First-principles data

a-In–Ga–Zn–O (14.3 at.% In, 14.3 at.% Ga, 14.3 at.% Zn and 57.1 at.% O), In$_\text{Ga}$ by HSE (remark: this method missed its lab check; a learned potential made the glass) → standard deviation over sites of the vertical charge transition level above the VBM, charge +1 to 0 0.19 eV